According to DFT-LDA, iodine replacing selenium in MgCu₂SnSe₄ (magnesium copper tin selenide) (P-42m) (1 in 16) (remark: doubtful: the average over energy may be far from the value at the Fermi level itself, and can even change the other way) has a density of states within about 0.4 eV of the Fermi level of 0.154 states/eV per atom.

At the GGA-PBEsol level, zinc replacing tin in Rh₃Sn intermetallic (Pm-3m) (1 in 8) shows a density of states within about 0.4 eV of the Fermi level of 1.086 states/eV per atom.

At the BEEF-vdW level, Fe11Si5 (Pm-3m) shows a density of states within about 0.4 eV of the Fermi level of 0.864 states/eV per atom, a spin polarisation near the Fermi level of 20.19 % and a largest spin moment on one atom of 2.627 μB.

At the optB86b-vdW level, a neutral aluminum-on-tin antisite in AlSnS₂ (aluminum tin sulfide) (R-3m) (28-atom cell) shows a density of states within about 0.4 eV of the Fermi level of 0.167 states/eV per atom.

At the r²SCAN level, Mg₂ScSn intermetallic (P4/mmm) shows a density of states within about 0.4 eV of the Fermi level of 0.361 states/eV per atom.

At the GGA-PBEsol level, MgAu₃Cu intermetallic (C2/c) shows a density of states within about 0.4 eV of the Fermi level of 0.295 states/eV per atom.

According to HSE, Ca₃Ag₂Zn intermetallic (C2/m) has a density of states within about 0.4 eV of the Fermi level of 0.635 states/eV per atom.

According to vdW-DF3-opt2, carbon replacing sulfur in 1T-niobium disulfide (2.78% C) (remark: doubtful: the cells may differ in a second way, such as a distortion that only some of them made, so their differences needn't come from the stated change) has a density of states within about 0.4 eV of the Fermi level of 0.483 states/eV per atom.

At the GGA-PBEsol level, indium replacing magnesium (10-fold site) in Mg₄PtSn intermetallic (R-3m) (2.08% In) (remark: doubtful: the k-mesh, or the interpolation on it, may be too coarse) shows a density of states within about 0.4 eV of the Fermi level of 0.397 states/eV per atom.

At the HSE level, RuIrNi₂Al₄ intermetallic (R-3m) shows a density of states within about 0.4 eV of the Fermi level of 0.381 states/eV per atom.

According to MS-B86bl, Au3Cu7Ga4 (P-1) has a density of states within about 0.4 eV of the Fermi level of 0.295 states/eV per atom.

At the rMS-RPBEl level, Pb₄ZnCdSn₂Te₈ (I4/mmm) (remark: doubtful) shows a density of states within about 0.4 eV of the Fermi level of 0.210 states/eV per atom.

According to r²SCAN, a neutral Sn-on-Ca antisite in CaCuSn (Pnma) (24-atom cell) has a density of states within about 0.4 eV of the Fermi level of 0.415 states/eV per atom.

At the GAM level, Pd₂Ge (palladium germanide) (P31m) shows a density of states within about 0.4 eV of the Fermi level of 0.240 states/eV per atom.

At the HSE12s level, Sc₃S₄ (scandium sulfide) (Cmmm) shows a density of states within about 0.4 eV of the Fermi level of 0.224 states/eV per atom.

According to r2SCAN+rVV10, a neutral Ni vacancy (next to 4 Fe and 8 Ni) in FeNi6Ge (P4/mmm) (32-atom cell) has a density of states within about 0.4 eV of the Fermi level of 0.579 states/eV per atom, a spin polarisation near the Fermi level of -43.57 %, a net spin moment of the cell of 24.34 μB and a largest spin moment on one atom of 3.264 μB.

At the HSE level, a neutral hydrogen interstitial defect in YSc₂PtGa₃Ge₂ (Amm2) (36-atom cell) shows a density of states within about 0.4 eV of the Fermi level of 0.324 states/eV per atom.

According to r²SCAN, UGa3 (Pm-3m) has a density of states within about 0.4 eV of the Fermi level of 0.467 states/eV per atom and a largest spin moment on one atom of 2.333 μB. Measurements on it find an ordered moment of 0.95 μB (Cu3Au type, for U, 27 K, neutron diffraction).

According to r²SCAN, a neutral nitrogen interstitial defect in Zr₃IrRh₂Zn₃ intermetallic (P31m) (27-atom cell) has a density of states within about 0.4 eV of the Fermi level of 0.628 states/eV per atom.

At the HSE level, VW₄CN₄ (P3m1) shows a density of states within about 0.4 eV of the Fermi level of 0.336 states/eV per atom.

At the r²SCAN level, In₂Ga₁₃Al₉N₁₅P₉ (P31m) (far pair) shows a density of states within about 0.4 eV of the Fermi level of 0.054 states/eV per atom.

At the HSE level, titanium replacing yttrium in yttrium hexaboride (YB₆) (Pm-3m) (1 in 8) shows a density of states within about 0.4 eV of the Fermi level of 0.108 states/eV per atom.

According to optB88-vdW, TiMoSe₂Te₂ (P3m1) has a density of states within about 0.4 eV of the Fermi level of 0.384 states/eV per atom.

At the r²SCAN level, a neutral La vacancy in LiLaGe2 (Pnma) (32-atom cell) shows a density of states within about 0.4 eV of the Fermi level of 0.221 states/eV per atom.

At the r²SCAN level, a neutral palladium self-interstitial in BaPdBiSb (barium palladium bismuth antimonide) (P2₁/m) (32-atom cell) shows a density of states within about 0.4 eV of the Fermi level of 0.370 states/eV per atom.

At the GGA-PBEsol level, Cu substituting for Ni (site 1 of 5) in Fe3CoNi12 (P4/mmm) (4.17% Cu) shows a density of states within about 0.4 eV of the Fermi level of 1.021 states/eV per atom, a spin polarisation near the Fermi level of -65.72 %, a net spin moment of the cell of 35.41 μB and a largest spin moment on one atom of 2.869 μB.

According to GGA-PBEsol, vanadium replacing titanium in Ti₂PtNiCu₂Al₂ (P-4m2) (1 in 8) has a density of states within about 0.4 eV of the Fermi level of 0.456 states/eV per atom.

At the GGA-PBEsol level, hafnium replacing tantalum (site 2 of 2) in Ta₃Ti₂VC₆ (tantalum titanium vanadium carbide) (P-1) (1 in 6) shows a density of states within about 0.4 eV of the Fermi level of 0.344 states/eV per atom.

At the HSE level, a neutral gold-on-copper antisite (next to 2 Ag, 3 Au, 2 Cu and 3 Sn) in AgAu₃Cu₂Sn₂ intermetallic (Pm) (32-atom cell) shows a density of states within about 0.4 eV of the Fermi level of 0.278 states/eV per atom.

According to r²SCAN, zirconium replacing niobium in Ta₂NbCN₂ (P3m1) (1 in 4) has a density of states within about 0.4 eV of the Fermi level of 0.430 states/eV per atom.

According to r2SCAN+rVV10, TaNiGe (tantalum nickel germanide) (Pnma) has a density of states within about 0.4 eV of the Fermi level of 0.517 states/eV per atom.

At the HSE level, Sn3Ge4 (R-3m) shows a density of states within about 0.4 eV of the Fermi level of 0.030 states/eV per atom.